DFT results

Within r2SCAN+rVV10, KBaAu₄ (P6/mmm) is found to have a net magnetic moment μ of 0.00 Bohr magnetons per atom.
HfTiO4 (Pca21) was studied in r2SCAN, where its net magnetic moment μ equals 0.00 Bohr magnetons per atom.
In₃AsSe₃ (P3m1) was studied in r2SCAN+rVV10, where its net magnetic moment μ equals 0.00 Bohr magnetons per atom.
Within PBEsol, Mo₂B (Cmcm) is found to have a net magnetic moment μ of 0.00 Bohr magnetons per atom.
Within r2SCAN+rVV10, Lu₂AgCuTe₄ (P4̄) is found to have a net magnetic moment μ of 0.00 Bohr magnetons per atom.
Nb₂WO₇ (I4̄m2) was studied in r2SCAN (remark: the magnetic order is undecided), where its net magnetic moment μ equals 0.13 Bohr magnetons per atom.
Within r2SCAN, Pt₂Ge₆Ir₂S₇ (Cmc2₁) is found to have a net magnetic moment μ of 0.00 Bohr magnetons per atom.
Within r2SCAN, HfZr₂N₃ (R3̄m) is found to have a net magnetic moment μ of 0.00 Bohr magnetons per atom.
Within r2SCAN, Sc₁₆O₂₁ (P1̄) is found to have a net magnetic moment μ of 0.00 Bohr magnetons per atom.
Within r2SCAN, BaAg₃Sb₂ (P3̄m1) is found to have a net magnetic moment μ of 0.00 Bohr magnetons per atom.
CaMgPt₂O₆ (C2/m) was studied in r2SCAN, where its net magnetic moment μ equals 0.00 Bohr magnetons per atom.
Within r2SCAN, Sr₂LaGa₂N₃ (I4/mmm) is found to have a net magnetic moment μ of 0.00 Bohr magnetons per atom.
Within r2SCAN, double perovskite Sr₂MgTeO₆ (I4/m) is found to have a net magnetic moment μ of 0.00 Bohr magnetons per atom.
Within r2SCAN, PtGeSe (Pca21) is found to have a net magnetic moment μ of 0.00 Bohr magnetons per atom.
Hf₃CN₂ (Immm) was studied in PBEsol, where its net magnetic moment μ equals 0.00 Bohr magnetons per atom.
Within optB86b-vdW, Pb2HgBr6 (P-1) is found to have a net magnetic moment μ of 0.00 Bohr magnetons per atom.